DFT results

| Compound | Case | Theory | Remark | Result |
|---|---|---|---|---|
| gaseous P(OH) | name: hydroxophosphorus | B2GP-PLYP-D3(BJ)//ωB97X-D3(BJ) | not checked against measurements | vertical ionization energy 8.61 eV; IE_ad 8.40 eV; EA (vertical) 0.37 eV; electron affinity (adiabatic) 0.50 eV; vertical detachment energy of the anion 0.62 eV |
| gaseous IrOBr4 | name: tetrabromooxoiridium | PBE0-D3(BJ)//ωB97X-D3(BJ) | not checked against measurements; lacks the spin-orbit correction | vertical ionization energy 9.61 eV |